DFT results

GaN, In replacing Ga paired with Mg replacing Ga, charge 0, spin 1/2, about C1 symmetry, nucleus: Ga with 4 N at 1.91 to 1.96 Å, 1.91 Å from the atom with the most spin, the 2nd highest in isotropic coupling's size of 3 such; PBEsol on HSE06 geometries (remark: may not be the lowest state of this charge; the cell is far too small for this state; not a gapped ground state in this method; sensitive to the k-mesh; the isotropic part lacks core polarization); isotropic ⁶⁹Ga hyperfine coupling a -18.5 MHz; axial ⁶⁹Ga hyperfine coupling b (A∥ = a + 2b) 0.89 MHz